Compound  Space group  System  Method  ⁵⁷Fe Mössbauer isomer shift δ [mm/s]
Cs4Fe5Ge4Si3O24  P-1, triclinic  element: Fe  r2SCAN, calibrated  0.25